DFT results

crystal, case, functional, remark, ¹⁷O QCC (C_Q) [MHz]
amorphous InGaZnO4 (cooled at 270 K/ps), "O atom (bonded to 1 In and 2 Ga; 3.02 Å from the defect) at interstitial H (charge -1; as H on metal; nearest metals Zn at 1.7 Å, In at 1.9 Å, Ga at 2.9 Å, In at 3.1 Å and Ga at 3.5 Å)", HSE06 on r2SCAN geometries, such values missed their lab check; a learned potential made the glass; usually not the lowest form at this charge; includes a lasting rearrangement of the glass, 6.58